First-principles data

Calculations on Ta3As2P in Cmcm with GGA-PBEsol yield a mean nearest-neighbour (NN) distance of phosphorus for a coordination number of 6 of 2.537 angstrom.